Calculated properties

Compound  System  Theory  Remark  Transition level above valence band of Si0.5Ge0.5 (0/-1) [eV]
V_Si near the interface of SiO₂ on strain-relaxed Si₀.₅Ge₀.₅(001)  0.8 Å into the Si0.5Ge0.5 from interface 2, at a site bonded to 1 Ge + 2 O + 1 Si  DFT-r2SCAN  one site in one model; one charge is only metastable; the defect moves or rebonds away from this site; the same calculation in HSE06 missed its lab check  -0.01